First-principles data

According to GW (G₀W₀@HSE06), AuNCO (Pm) (on the lattice of AgNCO) has a calculated smallest direct gap of 1.587 eV and a median energy of the optical transitions of 4.503 eV. According to PBEsol, TaNbO5 (Pm) (+2.4% biaxial strain in the (001) plane, other dimensions held) (remark: doubtful) has an electron effective mass of 0.45 m_e.